First-principles data

[HSE06 on r2SCAN geometries] amorphous InGaZnO_x (In/Ga/Zn molar ratio 5/1/3), In atom (bonded to 6 O at 2.11 to 2.30 Å), pristine, quenched model 6 (remark: such values missed their lab check, which had only other elements; a learned potential made the glass): quadrupole coupling constant C_Q of ¹¹⁵In = 180 MHz
[r2SCAN meta-GGA] amorphous Ga-Zn-O with Ga:Zn = 5:1, Ga atom (bonded to 5 O; 3.90 Å from the defect) at interstitial H (charge +1; as a hydroxyl; nearest metals Ga at 2.4 Å, Ga at 2.5 Å, Ga at 2.9 Å, Ga at 3.1 Å and Zn at 3.3 Å) (remark: such values missed their lab check; a learned potential made the glass; the sign means little, as η is near 1): ⁷¹Ga QCC (C_Q) = 20.0 MHz, η_Q = 0.98
[r2SCAN meta-GGA] 4H-silicon carbide in P63mc, hexagonal, Be_Si-Cl_C associate, hk pair with h on the C sublattice and k on the Si sublattice, net magnetic moment 1 μB when the charge is 0 and 0 μB when it is -1 (remark: depends on the cell's size; this method missed its lab check): acceptor ionization energy (0/-1) = 2.43 eV, E_c − ε(0/-1) = 0.17 eV
[RPBE] single adsorbed platinum atom on (0001)-oriented ruthenium strained 3% in biaxial tension (remark: the same calculation in r2SCAN+rVV10 missed its lab check on metal adatoms): energy of adsorption from the free atom (negative for stable adsorption) = -4.845 eV
[RPBE//rev-vdW-DF2] iodine loss from adsorbed SiI2CH3 (SiI2CH3* → SiICH3* + I*) on the Si/Ti-terminated C54-TiSi2(131) slab with bulk axes a < b < c (remark: not checked against measurements): ΔE of reaction with adsorbates at infinite separation = -0.36 eV
[r2SCAN with half a core hole] amorphous InGaZnO_x (In/Ga/Zn molar ratio 1/4/1), O atom (neighbours Ga at 1.84 Å (which has 4 O), Ga at 1.84 Å (4 O), Zn at 1.96 Å (5 O)), quenched structure 6 without defects, reorganized into a lower-energy form, spectrum broadened by 1 eV, energy scale aligned using the measured ZnO peak (remark: such values missed their lab check; a learned potential made the glass): oxygen K-edge photoabsorption onset (defined by σ reaching 0.25 Mb) = 533.00 eV, E_centroid (O K-edge XAS, 528–548 eV) = 539.25 eV, energy position of peak 1 of 3 in the O K-edge X-ray absorption near-edge structure = 535.6 eV, absorption peak position E_peak at the O K edge (peak 2 of 3) = 537.3 eV, O K-edge photoabsorption peak location (no. 3 of 3) = 545.5 eV
[r2SCAN-D4/SMD//B3LYP-D4 with no outer waters] aqueous conversion of [Ba(C4H4O6)(H2O)6] (distorted tricapped trigonal prismatic, singlet, ligand bound by 2 alcohol OH and 1 carboxyl O, protonated at coordinated alcohol O ×2) to [Ba(C4H4O6)(H2O)7] (bicapped square antiprismatic, singlet, ligand bound by 2 alcohol OH and 1 carboxyl O, protonated at coordinated alcohol O ×2), balanced by liquid water; ligand, in any protonation state: L-tartrate (remark: not checked against measurements): standard ΔG at 25 °C = 16.4 kJ mol⁻¹
[RPBE//r2SCAN+rVV10] CoSi2(111) with an Si-Co-Si surface trilayer, originally bare, with an adsorbed S density of 8.2 atoms nm⁻², reaction S(g) → S(surface), periodic surface cell, 1.10 nm² in area (remark: not checked against measurements; a rebuilt layer, which a real surface needn't reach): mean energy of reaction for building up this coverage from zero = -3.93 eV
[r2SCAN meta-GGA] amorphous InGaZnO_x (In/Ga/Zn molar ratio 3/1/2), In atom (bonded to 4 O and 1 H; to 5 O without the defect; 1.75 Å from the defect) at interstitial H (charge -1; as H on metal; nearest metals Zn at 1.7 Å, In at 1.8 Å, In at 2.8 Å, In at 2.8 Å and Ga at 3.4 Å) (remark: not checked against measurements; a learned potential made the glass; usually not the lowest form at this charge; without the cell's charged background, about 0.2 eV higher per unit of positive charge; with the core hole its sign may differ): ΔE_B(In 1s, initial state) with respect to the pristine-film In average = -0.18 eV, initial-state In 1s core-level binding energy shift relative to the same atom in the defect-free structure = -0.16 eV
[HISS] wurtzite gallium nitride in P63mc, hexagonal, Al_Ga-H_i associate, M_tot = 1 μ_B at q = 0, M_tot = 0 μ_B at q = -1 (remark: one charge is never the lowest (negative U); the pair isn't bound at some charges): mass-weighted structural difference ΔQ = (Σ m_i ΔR_i²)^½ between charge states 0 and -1 = 2.05 amu^½ Å, largest atom displacement on changing charge state, 0/-1 = 0.25 Å
[r2SCAN+rVV10] bare Mo(110), band of the rock of CH3 bonded to C (mixed with the C-C stretch of CH3 bonded to C; the highest in wavenumber of 8 such; 2 modes per cell) at the reacting site after the step SiH3(NiPr2) → SiH3* + NiPr2*, 1.1 nm² cell (remark: such values missed their lab check in r2SCAN+rVV10; the product may have lower forms): harmonic wavenumber of the lowest mode in the band = 1168 cm-1, upper end of the band's harmonic frequency range = 1182 cm-1
[r2SCAN+rVV10 with HSE06 band edges] tetragonal AlGaSb2 in P-4m2, tetragonal, Hf_Ga, alloy with an ordered atomic arrangement (remark: this method missed its lab check on levels): zero-phonon transition energy for hole capture by the q = 0 defect = 0.83 eV, Franck-Condon shift d_FC for capture of a hole by a center of charge 0 = 0.07 eV, PL band width W(300 K) for hole capture by the 0 state = 0.14 eV
[rev-vdW-DF2] Ti on a Si site at the Si-terminated CoSi2(111)/bilayer graphene coincidence interface, 1 solute per 1.10 nm², 3:7 surface-cell coincidence, twist 10.9°, graphene strain 0.1% and 0.1% (remark: the same calculation in r2SCAN missed its lab check; an idealized interface, with no sites tried inside the graphene): Rice-Wang change in work of separation per solute atom, solute on the CoSi2 fracture surface (negative if embrittling) = 0.01 eV
[r2SCAN meta-GGA] one helium atom introduced into the amorphous MoN structure, in one cell, at the highest saddle of the easiest endless path, with nearby atoms Mo 1.77, N 1.93, Mo 2.24 Å away, without zero-point energy (remark: not checked against measurements; for H in metallic glasses such barriers are mostly above the measured ones; a learned potential made the glass): activation energy for permeation per atom, referenced to gaseous He = 4.20 eV, diffusion energy barrier = 3.09 eV
[LAK ΔSCF on r2SCAN geometries] amorphous InGaZnO_x (In/Ga/Zn molar ratio 3/1/1), In atom (with a share of the trapped electrons; neighbours O at 2.13, 2.19, 2.21 and 2.24 Å; nearest metal In at 2.80 Å; 3.03 Å from the defect) at interstitial H (charge -1; as a hydroxyl; nearest metals Zn at 2.3 Å, In at 2.4 Å, In at 2.5 Å, In at 3.0 Å and In at 3.2 Å) (remark: not checked against measurements; a learned potential made the glass; it may ionize in a larger cell; metals trap two of the electrons, and in HSE06 such forms are almost never as stable as charge +1; without the cell's charged background, about 0.2 eV higher per unit of positive charge): In 3d BE shift vs. mean In BE of the defect-free film = -0.10 eV
[r2SCAN+rVV10] 2×1-reconstructed (100) face of silicon with one hydrogen atom chemisorbed on every dimer atom, band of the rock of CH3 bonded to O (4 modes per cell) at the reacting site after the step Si-H* + SiPh(OMe)3 → Si-SiPh(OMe)2* + MeOH, computational cell 1.2 nm² in area (remark: not checked against measurements; the product may have lower forms): out-of-plane IR intensity per cell = 1.2 km/mol
[r2SCAN+rVV10] 7 at.% F-doped silica glass (SiOF) modeled as Si36F8O68, reaction Si-O + HBr → Si-Br + H-O of one molecule with one Si-O bond, for one representative 1.62 Å Si–O bond, attacked Si coordinated by 4 O, leaving O by 2 Si, Si–O–Si angle 150° (remark: the glass is a bond-switching model; rough, as the saddle's unstable mode wasn't resolved): ZPE(TS) − ZPE(free gas) − ZPE(empty glass) = 0.12 eV
[HSE06 hybrid DFT] HfZrO4 in Pc, Au on Hf's site, polar orthorhombic phase, Hf and Zr in alternate (001) planes, charge -2, spin 1/2, about C1 symmetry, nucleus: Au with 4 O at 2.09 to 2.24 Å, part of the defect and with the most spin (remark: transition-metal guests' couplings missed their lab check; the orbital term is left out, and may be large): smallest-magnitude principal value of the ¹⁹⁷Au hyperfine tensor = -173 MHz, middle-magnitude ¹⁹⁷Au hyperfine A-tensor eigenvalue = -177 MHz, largest-magnitude principal value of the ¹⁹⁷Au hyperfine tensor = -253 MHz, core-polarization contribution to the isotropic ¹⁹⁷Au hyperfine coupling = -102 MHz
[r2SCAN on HSE06 geometries] rutile (titanium dioxide), Ir_Ti, charge +3, spin 1, about D2h symmetry, nucleus: Ti with 6 O at 1.91 to 2.09 Å, 3.65 Å from the atom with the most spin, mean of 4 alike (remark: hardly checked against measurements for such a metal; the ground state is unsure; in a test radical the isotropic part was over 25% off the all-electron value): ⁴⁷Ti isotropic hyperfine coupling constant = -0.82 MHz, ⁴⁷Ti anisotropic hyperfine coupling b (A∥ = a + 2b) = -0.18 MHz
[r2SCAN meta-GGA] Hf in P63/mmc, in shear on (0001) along [2-1-10], other stresses relaxed: elastic strain energy per atom at a shear strain of 1.4% = 0.8 meV/atom, elastic strain energy per atom at a shear strain of 3.5% = 5.3 meV/atom, elastic strain energy per atom at a shear strain of 7% = 20.7 meV/atom, elastic strain energy per atom at a shear strain of 10.5% = 44.6 meV/atom, elastic strain energy per atom at a shear strain of 14% = 74.2 meV/atom, elastic strain energy per atom at a shear strain of 17.5% = 106.8 meV/atom
[PBEsol on HSE06 geometries] SiO2/Si3N4 stack, Si dangling bond (backed by two N and one O) with As in place of the Si (charge -1; spin moment 1 μB; 0.1 Å into the amorphous Si3N4 from the interface; nearest its centre are As at 0.0 Å, N at 1.8 Å and O at 1.8 Å) in a stack (remark: atoms' shifts narrowly missed their lab check; one small model of the interface): defect-induced N 1s BE shift in the initial-state approximation (one atom, 1.8 Å from the defect center) = -0.30 eV, defect-induced O 1s BE shift in the initial-state approximation (one atom, 1.8 Å from the defect center) = -0.88 eV, defect-induced Si 2p BE shift in the initial-state approximation (one atom, 2.9 Å from the defect center) = -0.68 eV, defect-induced O 1s BE shift in the initial-state approximation (one atom, 2.9 Å from the defect center) = -0.44 eV, defect-induced Si 2p BE shift in the initial-state approximation (one atom, 3.0 Å from the defect center) = -1.38 eV, initial-state O 1s core-level shift (CLS) in binding energy due to the defect for a single atom at 3.1 Å from its centre (lower in value of 2 inequivalent sites there) = -0.50 eV
[HSE06 hybrid DFT] oxygen interstitial close to the amorphous ZrO2/amorphous Al2O3 interface, 5.3 Å deep in the amorphous ZrO2 measured from interface #1, number of Zr bonds 3 for charge +2 e and 3 for charge -2 e (remark: one site in one model; a metastable level; the glass itself may hold the carrier; the defect moves or rebonds away from this site; not converged with the cell's size; its depth differs with its charge; this method missed its lab check; includes rebonding): vertical charge transition level above the VBM of amorphous ZrO2 (charge +2 → +1) = 2.84 eV, lattice relaxation energy following the vertical +2 → +1 transition = 1.90 eV, mass-weighted atomic displacement on charge capture or emission, ΔQ (+2/+1) = 12.0 amu^½ Å
[r2SCAN meta-GGA] In2O3 (Ia-3) doped with hydrogen to 4.8×10²⁰ cm⁻³ (1.04% of the oxygen sites), neutral dopants in a periodic supercell, undoped r2SCAN lattice parameters, without SOC (remark: the same calculation in HSE06 missed its lab check): shift of the absorption onset to higher energy on filling the rigid bands of the undoped host with as many electrons = 0.854 eV, rigid-band conductivity effective mass of the pure host at the same free-electron density = 0.329 m₀, bare plasma energy for the same number of electrons in the rigid bands of the undoped host = 1.41 eV
[binary-encounter-Bethe (BEB) theory on G0W0 levels//ωB97X-D3(BJ)] gaseous FeCp(CO), name: carbonyl(cyclopentadienyl)iron (remark: not checked against measurements): Maxwell-averaged electron ionisation rate coefficient ⟨σv⟩ at T_e = 2 eV = 9.1e-16 m³/s, Maxwell-averaged electron ionisation rate coefficient ⟨σv⟩ at T_e = 3 eV = 5.4e-15 m³/s, Maxwell-averaged electron ionisation rate coefficient ⟨σv⟩ at T_e = 5 eV = 2.8e-14 m³/s, Maxwell-averaged electron ionisation rate coefficient ⟨σv⟩ at T_e = 10 eV = 1.3e-13 m³/s
[HSE06 hybrid DFT] substitutional Cr on the Mo site with an adjacent H adatom in freestanding single-layer 2H-MoSe2 (remark: a charge is only barely stable): stable charge state at midgap Fermi level = 0.00 e, upper limit of the stable charge-state range = 1 e, smallest stable q (signed) = -1 e
[ωB97M-V//r2SCAN+rVV10] OH adsorbed on hydroxylated α-Al2O3(1-102), with 4.1 terminal OH and 4.1 bridging OH per nm², coverage 0.82 per nm², intact (remark: not checked against measurements; a bond of the surface opens): adsorption energy (negative if bound) = -1.68 eV
[r2SCAN meta-GGA] amorphous InGaZnO_x (In/Ga/Zn molar ratio 1/3/2), O atom (bonded to 2 Ga and 1 Zn; 3.56 Å from the defect) at an O vacancy holding one H (charge -1; as H on metal; the missing O was bonded to 2 Ga and 2 Zn; nearest metals Ga at 1.8 Å, Zn at 2.2 Å, Ga at 2.4 Å, Zn at 3.3 Å and Ga at 3.6 Å) (remark: such values missed their lab check; a learned potential made the glass; metals trap two of the electrons, and in HSE06 such forms are almost never as stable as charge +1): ¹⁷O quadrupolar coupling constant C_Q = -2.62 MHz, η_Q = 0.88
[optB88-vdW on rev-vdW-DF2 geometries] bare monoclinic ZrO2(-111), ordered monolayer of the thiol C11H24OS (R-SH → RS* + H*, R = 11-hydroxyundecyl, H* on a surface anion), 4.51 molecules per nm², 2 per cell (remark: not checked against measurements; protons moved, so the layer isn't quite the equation's product): average reaction energy per adsorbate (uncoated surface and gas as reference, negative = favourable) = -2.52 eV
[transition-state theory on HSE06-D3(BJ)//r2SCAN+rVV10] Si0.5Ge0.5(100)-(2×1), with one Cl on each dimer atom, etch step (*Ge)(*Si)GeCl2 → the surface without it + GeCl2(g) (GeCl2 leaving; once the site has reacted with 1 HCl), at the Ge that starts bonded to Cl at 2.17, Cl at 2.18, Si at 2.41 and Ge at 2.45 Å, whose 2.41 Å bond breaks, whose 2.45 Å bond breaks, 1.22 nm² cell (remark: r2SCAN+rVV10 missed its lab check on barriers; includes the strain of a crowded layer; one random arrangement of the alloy; the products lie above the transition state): log₁₀ k at 25 °C (barrier crossing, k in s⁻¹) = -14.3, log₁₀ k at 250 °C (barrier crossing, k in s⁻¹) = -2.3, log₁₀ k at 600 °C (barrier crossing, k in s⁻¹) = 4.0
[PBEsol on r2SCAN+rVV10 geometries] (001)-oriented polar orthorhombic ZrO2 (space group Pca2_1) between short-circuited titanium-terminated TiN(111) electrodes, 8 cation planes thick, rock-salt TiN strained to fit the film, abrupt single-domain model, polarization counted from cubic fluorite, with 1/2 O added and 1/2 H added for each outermost cation at its top interface, polarized away from the top interface (remark: not checked against measurements; includes any change in the interface's reconstruction): interface hydroxylation energy vs. O2 and H2 at 0 K, without corrections = -5.54 eV per OH added
[rev-vdW-DF2] solid C16H36N2O2Sb2 (SMILES CC(C)(C)[O][Sb]12=[Sb]([O]C(C)(C)C)([N]1C(C)(C)C)[N]2C(C)(C)C), crystal of discrete molecules packed in P21/c, 2 f.u. in the primitive cell (remark: this method missed its lab check on differences between like compounds; melting and decomposition are ignored; this functional's sublimation energies depend on the pseudopotentials): decimal logarithm of the saturated vapour pressure in Pa at 25 °C = -4.8, decimal logarithm of the saturated vapour pressure in Pa at 100 °C = -0.3, decimal logarithm of the saturated vapour pressure in Pa at 150 °C = 1.8, decimal logarithm of the saturated vapour pressure in Pa at 200 °C = 3.4, sublimation point at 1 Torr = 432 K
[r2SCAN+rVV10] AlN(10-10) with one NH2 on each surface Al atom and one H on each surface N atom, surface N atom (bonded to 2 H and Al, and to Al of the adsorbate; 0.1 Å above the adsorbate-free surface's top heavy atom; one of 2 alike) beside intact adsorbed AlCl3, surface coverage 1.08 nm⁻²: r(N-H) = 1.02 Å, r(N-Al) = 1.92 Å, N–Al bond length to the adsorbate = 1.96 Å